Calculated properties

Ti2Ru2Rh2Al3 [I4/mmm] by r2SCAN → formation energy from the elements -0.89 eV per atom
half-Heusler LiGaSn(100) slab by r2SCAN → surface energy 0.66 J m⁻²
As2 S3 Sc4 [P-3m1, No. 164] by r2SCAN+rVV10 → density 3.72 g/cm^3, decomposition energy ΔEd (compound minus competing phases) 107 meV atom⁻¹, cohesive energy 5.42 eV per atom
As2 O7 W1 [P21, No. 4] by r2SCAN+U → bulk modulus B 21 GPa
Ta2VO3(AsO4)3 [P2/c] by r2SCAN+D4 → elastic shear modulus 62 GPa, E-modulus 145 GPa
Co1 La3 O12 Sr1 Ti3 [P1, No. 1] by r2SCAN → bulk modulus B 174 GPa
K1 Sc1 Te2 [I41/amd, No. 141] by r2SCAN → density 4.35 g/cm^3, cohesive energy 3.64 eV per atom
La1 Li1 O2 [P21/c, No. 14] by r2SCAN → bulk modulus B 108 GPa
CuAl2PN4 [I-42m], (110) surface by r2SCAN → surface energy 2.36 J m⁻²
Pd3Te2 [Cmcm], (110) surface by RPBE → hydrogen adsorption energy calculated with the RPBE functional 0.08 eV
Ca2 Mg1 Mo1 O6(011) slab [P-1, No. 2] by r2SCAN → surface energy 0.80 J m⁻²
Be1 N4 Si2 Zn1 [Pc, No. 7] by r2SCAN+rVV10 → magnetic moment 0.00 μB/atom
Dy4 In3 Se8 Tl1 [P-6m2, No. 187] by r2SCAN+rVV10 → elastic shear modulus 25 GPa, E-modulus 63 GPa
LuMo3 [P4/nmm] by r2SCAN → bulk modulus B 135 GPa
Cu3 K1 Ni3 O28 P8 Sc1 [P1, No. 1] by r2SCAN+U → elastic shear modulus 49 GPa, E-modulus 124 GPa
CsLa2AgSe4 [Cmcm] by r2SCAN+rVV10 → formation energy from the elements -1.83 eV per atom